Simulation summary

At the r²SCAN+rVV10 on rescaled r²SCAN geometries level, the V_Ti–P complex in TiAlN$_{2}$ in I4$_{1}$/amd (remark: not checked against measurements; the small cell strains the interstitial, raising its energy; the lone vacancy reconstructs, with one Al atom moved from its own site to a site of Ti) shows a log10 of the vacancy concentration per host atom required to trap 50% of the P at 100 °C of -50.2, a log10 of the vacancy concentration per host atom required to trap 50% of the P at 400 °C of -28.0 and a log10 of the vacancy concentration per host atom required to trap 50% of the P at 800 °C of -17.7. At the harmonic transition-state theory on RPBE//rev-vdW-DF2 level, the elementary step Ni(CH$_{3}$CH(CH$_{3}$)NC(CH$_{3}$)NC(CH$_{3}$)CH$_{3}$)_ad → Ni_ad + CH$_{3}$CH(CH$_{3}$)NC(CH$_{3}$)NC(CH$_{3}$)CH$_{3}$_ad on aluminum-terminated NiAl(100) (remark: an earlier saddle may be higher) shows a log10 of the rate constant of the forward reaction in s⁻¹ at 200 °C of -0.2, a log10 of the rate constant of the forward reaction in s⁻¹ at 300 °C of 2.0, a log10 of the rate constant of the forward reaction in s⁻¹ at 400 °C of 3.5 and a log10 of the reverse rate constant in s⁻¹ at 300 °C, per site at unit coverages of -0.1. According to r2SCAN, 4H-SiC (P63mc) doped with 7.6×10²⁰ cm⁻³ Be (1.56% of the C sublattice) (periodic array of neutral dopants, site beside 4 Si (quasi-cubic), at the undoped r2SCAN lattice, site symmetry 3m, no spin-orbit coupling) (remark: not checked against measurements; another form is close in energy, and other methods may prefer it) has a minority-spin energy shift of the lowest split CBM component (doped minus undoped) of 0.018 eV, a spectral weight of the lowest level of the split conduction band edge (minority spin) of 60 %, a doping-induced conduction-band-edge shift ΔE$_{c}$ for the second-lowest split component (minority spin) of 0.173 eV and a CBM spectral weight in the second lowest of its split levels (minority spin) of 31 %. According to PBEsol on HSE06 geometries, a Ti substitutional on Hf adjacent to a N substitutional on O in HfZrO$_{4}$ (HZO) in Pc (polar orthorhombic phase, Hf and Zr in alternate (001) planes, charge 0, spin 1/2, on the O site with 2 Hf and 1 Zr at a mean 2.11 Å, about C1 symmetry) (remark: this charge is never the stable one) has a total hafnium spin population of 0.00 electrons, a total nitrogen spin population of 0.74 electrons, a total oxygen spin population of 0.27 electrons, a total titanium spin population of -0.01 electrons and a total zirconium spin population of 0.00 electrons. At the ωB97M-V/SMD//B3LYP-D4 level, the aqueous oxidation of the Ge-Ge bond of GeH-Ge at a corner of a ten-atom cage cut from germanium and capped with H, as on a (111) face (a cluster model of germanium) by H2O2 (3 further explicit waters, etchant at 1 mol/L, one-step oxidation) (remark: this method missed its lab check; probably too high, as this functional overestimates saddles with a long O-O bond) shows an electronic energy of the transition state relative to the separated reactants (2 Ge-O bonds form, Ge-Ge breaks, O-O breaks and 4 H transfers) of 126.6 kJ/mol. At the r2SCAN level, vacancy-mediated Os diffusion in CuAl$_{2}$ (copper dialuminide) in I4/mcm (on Al's site, paired with a vacancy of Al) (remark: not checked against measurements) shows a binding energy of the solute–vacancy pair (positive values mean binding) of 0.17 eV. According to RPBE on r²SCAN geometries, a K substitutional on Ru in RuAl (ruthenium aluminide) in Pm$\bar{3}$m (rich limits set by the pure elements or spontaneous vacancies, ignoring other compounds) (remark: not checked against measurements; may not be converged with the cell's size) has a solution energy of K under Ru-rich conditions, relative to bulk K of 5.59 eV and a solution energy of K under Al-rich conditions, relative to bulk K of 4.32 eV. At the RPBE//rev-vdW-DF2 level, D0₂₃-ZrAl$_{3}$(110) (Al-terminated) with an adlayer of F atoms (1.47 nm² cell) (remark: not checked against measurements; the surface itself rearranges; may be far too high, as forms that rebuild the surface were set aside) shows a mean formation energy per adsorbate at 14.3 per nm², against F$_{2}$(g) of -4.14 eV and a mean formation energy per adsorbate at 16.3 per nm², against F$_{2}$(g) of -4.09 eV. At the r²SCAN on PBEsol geometries level, C interstitial at the 1/2⟨111⟩ screw dislocation in Nb (niobium) in Im$\bar{3}$m (Burgers vector 1/2⟨111⟩, line along ⟨111⟩, one defect per 8.5 Å of line) (remark: this method missed its lab check in other metals) shows a binding energy to the dislocation (positive = attractive) of 0.17 eV. According to r²SCAN+rVV10, Pca2₁ ZrO$_{2}$ with Mg on 6.25% and Mo on 6.25% of the cation sites (stress-free, one quasi-random Zr28Mg2Mo2O64 cell, uniform polarization reversal with oxygen crossing the cation planes, through Pbcm) has a mean displacement of the anion sublattice relative to the cation sublattice of 0.720 Å and a path-averaged dynamical charge of the anion of -1.99 e. According to PBEsol ΔSCF on r²SCAN+rVV10 geometries, a surface F atom (bonded to Si, and to Hf of the adsorbate; level with the adsorbate-free surface's top heavy atom) beside intact adsorbed Hf(NEtMe)4 on (101)-oriented α-cristobalite SiO$_{2}$ with 4.9 × 10¹⁴ surface F atoms/cm² (coverage 0.61 per nm²) (remark: its lab check passed, but had no case like this) has a F 1s binding energy (referenced to the vacuum level of the adsorbate-free surface, calibrated to one measured line) of 691.63 eV. At the PBEsol level, the band of the skeletal bend at C bonded to three C and Ru (the higher in wavenumber of 2 such; one mode per cell) at the reacting site after the step N-H* + Ru(EtCp)(dmpd) → N-Ru(EtCp)* + Hdmpd (dmpd = 2,4-dimethylpentadienyl) on β-Si$_{3}$N$_{4}$(0001) functionalized with NH$_{2}$ at 6.0/nm² and NH at 6.0/nm² (1.5 nm² cell) (remark: such values missed their lab check in r2SCAN+rVV10; the product may have lower forms) shows a band position (harmonic approximation) of 622 1/cm. At the HSE06 level, a vacancy adjacent to a Ga substitutional in Ge (germanium) (at the measured lattice, charge -2, spin 1/2, about Cs symmetry, nucleus: Ge with 4 Ge at 2.45 to 2.48 Å, 4.29 Å from the atom with the most spin, mean of 2 alike) (remark: probably depends on the cell's size; sensitive to the k-mesh) shows an atomic spin population (Voronoi partitioning) of 0.020 electrons, a site-projected net spin of s character (PAW sphere) of 0.001 electrons and a p contribution to the site's PAW-sphere spin magnetisation of 0.011 electrons. At the DD-PBE0 on r²SCAN+rVV10 geometries level, rutile TiO2 with 1 Bi for Ti and 1 Ta for Ti in 16 formula units (lowest arrangement found, stress-free, space group P1) (remark: not checked against measurements; the rutile cell can't hold a distortion that may lower it) shows a computed E$_{gap}$ of 2.2 eV. According to HSE06-D3(BJ)//r²SCAN+rVV10 with a ωB97M-V cluster correction, the etch step (*C)3Si• + SF4(g) → (*C)3SiF + SF3(g) (the dangling bond taking F from SF4) on (0001) face of 4H-SiC with one hydrogen atom bonded to every surface silicon atom (0.98 nm² cell) (remark: not checked against measurements; a structure isn't fully relaxed; on the hexagonally stacked one of this polytype's two terraces) has an E$_{rxn}$ (non-interacting products minus non-interacting reactants) of -2.67 eV and a desorption energy E$_{des}$ of the volatile product of 0.26 eV. According to ωB97X-D3(BJ), the reactant complex of the gas-phase abstraction Rh(MeCp)(chd) + NH2 → Rh(cyclo[C(CH2)CHCHCHCH])(chd) + NH3 (doublet; chd: 1,3-cyclohexadiene) has a C–H distance (bond broken in the reaction) of 1.10 Å, a Mayer bond order of the reaction's scissile C–H bond of 0.96, a r(N–H) for the bond made in the reaction of 6.30 Å and a Mayer bond order of the N–H bond formed in the reaction of 0.00. According to DD-PBE0 on HSE06 geometries, C on O's site next to Zr on Hf's site in monoclinic HfO2 in P21/c (charge +3, spin 1/2, on the O site with 3 Hf at a mean 2.08 Å, about C1 symmetry, nucleus: Hf with 6 O at 2.03 to 2.28 Å and 1 C at 2.45 Å, 2.45 Å from the atom with the most spin) has an atomic spin population (Voronoi partitioning) of 0.050 electrons. At the r²SCAN + transition-state theory with a kT/h prefactor level, oxygen vacancy near the a-Hf$_{0.5}$Zr$_{0.5}$O$_{2}$/a-SiO$_{2}$ interface (1.2 Å into the amorphous Hf0.5Zr0.5O2 from interface 1, total charge +2, reaction: H in the O vacancy + H on a nearby anion → the vacancy + H2) (remark: one path at one site in one model; may include a change elsewhere in the stack; not checked against measurements) shows a common logarithm of the forward rate coefficient in s⁻¹, with zero-point correction, at 125 °C of 0.7, a common logarithm of the forward rate coefficient in s⁻¹, with zero-point correction, at 400 °C of 5.9, a log10 of the reverse-reaction rate per second with zero-point vibrational energy correction, 125 °C of 1.0 and a log10 of the reverse-reaction rate per second with zero-point vibrational energy correction, 400 °C of 6.1. According to HSE06//r²SCAN+rVV10, a single F adatom on monolayer MoTe2 (remark: the same calculation in r2SCAN+rVV10 missed its lab check on barriers) has a minimum activation energy for surface diffusion by hopping of 0.329 eV. At the r2SCAN level, RuSi in Pm-3m (in biaxial tension in (100), equal strains in the plane, free along its normal) (remark: past the first instability in r2SCAN) shows a through-thickness strain at 8% equibiaxial strain of -3.2 %, a through-thickness strain at 10% equibiaxial strain of -3.9 %, a through-thickness strain at 12% equibiaxial strain of -4.6 %, a through-thickness strain at 14% equibiaxial strain of -5.7 % and a through-thickness strain at 16% equibiaxial strain of -7.5 %. At the rev-vdW-DF2 level, H$_{2}$* → 2 H* on Si-terminated TaSi$_{2}$(10$\bar{1}$2) with 5.2 Cl atoms per nm² preadsorbed (1.53 nm² cell) shows a length of the breaking H-H bond at the TS of 1.17 Å, an abs(ν$_{imag}$) at the TS, rigid slab of 941 1/cm, a net Bader charge of the adsorbate at the transition state of -0.36 e and a zero-point energy contribution to the forward activation barrier of -0.01 eV. At the r²SCAN-D4//ωB97X-D3(BJ) level, the gas-phase dissociation Mg(EtCp)(NH2) → Mg(EtCp) + NH2 (remark: not checked against measurements) shows a bond dissociation energy at 0 K of 3.35 eV. At the r2SCAN level, an Ir substitutional on Rh in RhAl (rhodium aluminide) in Pm$\bar{3}$m (rich limits set by the pure elements or spontaneous vacancies, ignoring other compounds) (remark: not checked against measurements) shows a solution energy of Ir under Rh-rich conditions, relative to bulk Ir of 0.04 eV and a solution energy of Ir under Al-rich conditions, relative to bulk Ir of -1.75 eV. At the r2SCAN level, an unsupported 1.86-nm-thick nanosheet with (0001) faces, made of Ti (titanium) in P6$_{3}$/mmc (8 atomic layers, 300 K, current along [1-100]) (remark: not checked against measurements; magnetic here, unlike the bulk, perhaps spuriously; functionals differ widely on its moments) shows a G$_{ball}$/W (ΔE$_{F}$ = -0.2 eV) of 11.7 G₀/nm, a G$_{ball}$/W (ΔE$_{F}$ = -0.1 eV) of 11.9 G₀/nm, a G$_{ball}$/W (ΔE$_{F}$ = +0.1 eV) of 16.1 G₀/nm and a G$_{ball}$/W (ΔE$_{F}$ = +0.2 eV) of 20.0 G₀/nm. At the r²SCAN ΔSCF on HSE06 geometries level, a Hf atom (bonded to 6 O at 1.96 to 2.44 Å; 4.1 Å into the amorphous HfO2 from the SiO2/HfO2 interface nearest the channel's lower face) in a stack of La-doped HfO$_{2}$/SiO$_{2}$/Si(001) (remark: atoms' shifts narrowly missed their lab check; one small model of the interface; a final state kept from drawing electrons into an empty level; the frozen core made Hf's shifts 21% too large in test molecules) shows a hafnium 4f binding energy minus its average over the interior of the amorphous HfO$_{2}$ layer of 0.10 eV. At the r2SCAN level, an Y substitutional on Co in CoSi$_{2}$ (cobalt disilicide) in Fm$\bar{3}$m shows a Bader charge on Y of 1.39 e, a local magnetic moment on Y of 0 μ_B, a trace of the relaxation volume tensor of 22.7 Å³, a minimum Y-Si distance of 2.59 Å and a minimum Y-Co distance of 3.12 Å. At the TASK level, a near-interface oxygen vacancy in the Al$_{2}$O$_{3}$/As-terminated GaAs(001) stack (4.7 Å into the amorphous Al2O3 from interface 1, the upper As-terminated (001) face of GaAs against Al2O3, at a site bonded to 2 Al) (remark: one site in one model; a lower structure may be missing; the same calculation in HSE06 missed its lab check) shows a Hubbard U of the defect level, U_eff, with q = +1 as the middle charge state of -0.67 eV. According to r2SCAN, zinc-blende-type ZnO alloyed with Na and In at cation fractions of 25% and 25%, respectively (stress-free, one quasi-random Zn24Na12In12O48 cell) (remark: not checked against measurements; a structure has almost no gap, so the k-mesh may be too coarse) has a total energy difference with respect to the wurtzite phase of 49.3 meV per formula unit. According to HSE06 on r²SCAN geometries, Si (Fd-3m) with Cd on 3.12% of the Si sites (1.5×10²¹ cm⁻³) (periodic array of neutral dopants, at the undoped r2SCAN lattice, no spin-orbit coupling) (remark: not checked against measurements; its carriers are neither clearly free nor bound; the valence band edge is ill-defined) has a computed average energy above E$_{V}$ of the second-lowest minority-spin defect band in the gap of 0.43 eV, a computed lower band edge of the second-lowest minority-channel impurity band in the gap above E$_{V}$ of 0.18 eV, a computed top of the second-lowest minority-spin impurity band in the band gap, measured from the valence-band maximum of 0.92 eV, a filling of the second-lowest spin-minority impurity band within the gap of 13 %, a Cd character of the second-lowest minority-spin in-gap impurity band of 21 % and a projection of the second-lowest minority-spin in-gap impurity band onto the atoms adjacent to Cd of 34 %. At the PBEsol ΔSCF on r²SCAN+rVV10 geometries level, a surface Y atom (bonded to 5 O and F, and to Cl of the adsorbate; 1.4 Å below the adsorbate-free surface's top heavy atom; one of 2 alike) beside reacted MoO2Cl2 (split into ClMoO2 (on O and Y) and Cl (on Y)) on fluorinated bixbyite Y$_{2}$O$_{3}$(111) at a bridging F coverage of 3.1 nm⁻² (coverage 0.52 per nm²) (remark: its lab check passed, but had no case like this; other products may be lower; less sure for a transition metal in a compound) shows an Y 3d5/2 core-level shift with respect to the substrate line of 0.61 eV. At the LAK on r²SCAN geometries level, an O atom (bonded to 1 In, 2 Ga and 1 Zn at 1.89 to 2.33 Å) in amorphous In-Ga-Zn-O (In:Ga:Zn = 2:3:1) (defect-free, quenched sample 4) (remark: such values missed their lab check; a learned potential made the glass) shows a ¹⁷O quadrupole coupling C_Q (eQV_zz/h) of -2.68 MHz. At the HSE06//r²SCAN+rVV10 level, the removal of one surface atom as NH3(g) on AlN(0001) with every outermost Al singly capped (OH:H$_{2}$O = 3:1), after adsorptive uptake of 8.0 HF nm⁻² (1.00 nm² cell) (remark: not checked against measurements; a rebuilt layer, which a real surface needn't reach; an upper bound; the polar slab has an unscreened field; the starting surface has a lower form) shows a ΔE$_{rem}$ (minimum over sites found, any ligands supplied by the surface) of 1.92 eV.